Calculated properties

With r²SCAN+rVV10, we obtain for Co2OBr2 in Fddd a largest site-resolved magnetic moment of 2.41 μB, a μ_0M of 0.00 T and an energetic preference for ferromagnetism over the lowest-lying alternative ordering of -88 meV per magnetic atom.
With DFT-r2SCAN, we obtain for Rb3Li(O2)4 in I4/mmm (remark: the magnetic order is undecided) a largest site-resolved magnetic moment of 0.35 μB, a μ_0M of 0.22 T and an energetic preference for ferromagnetism over the lowest-lying alternative ordering of 0.0 meV per magnetic atom.